First-principles data

LiNbO3-type MgSiO₃, +2.4% biaxial strain in the (0001) plane | GW (G0W0 from PBEsol) | calculated Eg (direct) 7.058 eV; vs lab value: unstrained MgSiO3 (enstatite, Pbca): band gap 8.8 eV (300 K, normal-incidence specular reflectance)